DFT results

a Ga dangling bond (backed by three N) near the interface of SiO2 on the polar faces of GaN, 0.7 Å into the GaN from interface 1, the Ga face, (0001), of GaN against SiO2, total charge 0, reaction: among the atoms of Ga-F + H2O, a step that breaks Ga-O, Ga-F and O-H and forms Ga-O, Ga-O and F-H / RPBE (remark: one path at one site in one model; an end point may not be fully relaxed; may include a change elsewhere in the stack; not checked against measurements) / energy of the initial state relative to the neutral passivated site alone and H2O in the gas: -0.74 eV
gas-phase dissociative ionization e⁻ + HfEt(NMe2)3 → HfEt(NMe2)2 + NMe2⁺ (rearranged) + 2 e⁻ / ωB97M-V//ωB97X-D3(BJ) (remark: not checked against measurements) / thermochemical threshold energy at 0 K: 10.03 eV
CO loss from adsorbed Rh(hfac)(CO)2, Rh(hfac)(CO)2* → Rh(hfac)(CO)* + CO*, on Rh(211) at an Al precoverage of 5.6 nm⁻², 1.78 nm² cell, hfac: hexafluoroacetylacetonate / harmonic transition-state theory on RPBE//rev-vdW-DF2 (remark: it may split as it lands; may be too fast, as any rise to the separated fragments isn't counted) / log10 of the forward rate constant in s⁻¹ (200 °C): 10.1 / log10 of the forward rate constant in s⁻¹ (300 °C): 10.5 / log10 of the forward rate constant in s⁻¹ (400 °C): 10.9
Ge–Si oxidation by H2O2(aq) in SiGe modeled as the GeH(OH)2-SiH3 cluster, with 3 extra water molecules treated explicitly, 1 mol L⁻¹ etchant, oxidation via a multistep mechanism / LC-ωPBE-D3(BJ)/SMD//B3LYP-D4 (remark: this method missed its lab check) / Gibbs energy of the first intermediate relative to the separated reactants (with the bond whole, 25 °C): 99.4 kJ/mol
product complex of the gas-phase protolysis Rh(Me-amd)(CO)2 + HBr → RhBr(CO)2 + HMe-amd, singlet; HMe-amd: N,N'-dimethylacetamidine, Me-amd: N,N'-dimethylacetamidinate / ωB97X-D3(BJ) / entropy at 298 K and 1 bar relative to the separated reactants: -136.6 J/(mol K) / total Hirshfeld charge on the first reactant's atoms: 0.26 e
gaseous CHFClBr, name: bromochlorofluoromethane / ωB97M-V//ωB97X-D3(BJ) / Br 4p share of the extra electron's orbital in the fragmented anion: 90 % / C 2p share of the extra electron's orbital in the fragmented anion: 6 % / root-mean-square radius of the extra electron's orbital in the fragmented anion: 1.7 Å
alpha-Al2O3 (space group R-3c), Ga on Al's site next to interstitial H, net spin 1 μB at charge -2 and 0 μB at charge -3, in a metastable form at charge -2 / DD-r2SCAN (remark: it has rearranged away from the named sites; the pair isn't bound at some charges) / transition level above valence band (-2/-3): 8.45 eV / transition level below conduction band (-2/-3): 1.70 eV
SiO2/Si(001) interface, O atom (bonded to 2 Si at 1.62 Å with an angle of 128°; 3.6 Å from the defect's centre; 2.8 Å into the amorphous SiO2 from the interface) at a Si dangling bond (backed by three Si, a model of the Pb1 centre) with Al in place of the Si (charge 0; 0.8 Å into the Si from the interface) in a stack / HSE06 ΔSCF (remark: atoms' shifts narrowly missed their lab check; one small model of the interface) / core-level O 1s binding-energy shift (relative to the mean line inside the amorphous SiO2 without the defect): -0.15 eV
clean AlN(10-10) surface, C atom (in C6H14N; bonded to H, N and 2 C; one of 2 alike) of the adsorbed product of the step SiH3(NiPr2) → SiH3* + NiPr2*, surface coverage 1.08 nm⁻² / r2SCAN+rVV10 (remark: the product may have lower forms) / bond length C-H: 1.10 Å / bond length C-N: 1.51 Å / bond length C-C: 1.54 Å / height above the adsorbate-free surface's top heavy atom: 2.6 Å
amorphous Ir45Ta55 with one added Li atom, geometry-optimized from the largest cavities, site average / PBEsol on r2SCAN geometries (remark: not checked against measurements; a learned potential made the glass) / solution energy (against bulk Li): 0.31 eV
HfZrO4 (space group Pc), Sr on Hf's site next to a vacancy of O, polar orthorhombic phase, Hf and Zr in alternate (001) planes, charge +1, spin 1/2, on the O site with 2 Hf and 1 Zr at a mean 2.11 Å, about C1 symmetry, nucleus: O with 1 Hf at 2.11 Å, 2 Zr at 2.17 to 2.18 Å and 1 Sr at 2.72 Å, 2.67 Å from the atom with the most spin / DD-PBE0 on HSE06 geometries (remark: this charge is never the stable one) / isotropic ¹⁷O hyperfine coupling a: -5.09 MHz / axial ¹⁷O hyperfine coupling b (A∥ = a + 2b): -3.38 MHz / net spin on the atom (in its Voronoi cell): 0.018 electrons
amorphous oxide of In and Ga in the atomic ratio 2:1, O atom (bonded to 1 In and 2 Ga; 3.31 Å from the defect) at an O vacancy holding two H (charge 0; as two H on metals; the missing O was bonded to 1 In and 2 Ga; nearest metals Ga at 1.9 Å, Ga at 2.0 Å, In at 2.5 Å, In at 3.1 Å and In at 3.3 Å) / LAK on r2SCAN geometries (remark: such values missed their lab check; a learned potential made the glass) / quadrupole coupling C_Q of ¹⁷O: 5.17 MHz